thortveitite-type scandium pyrogermanate, (20-1) surface
functional: r²SCAN
surface energy per unit area: 1.10 J/m2

Ti2MoCu (P4/mmm), (103) surface
functional: r²SCAN
surface energy per unit area: 2.21 J/m2

TlSn2Br5 (Pna21), (310) surface
functional: r²SCAN+rVV10
surface energy per unit area: 0.22 J/m2

MgAl3 (Pm-3m), (110) surface
functional: r²SCAN
surface energy per unit area: 0.97 J/m2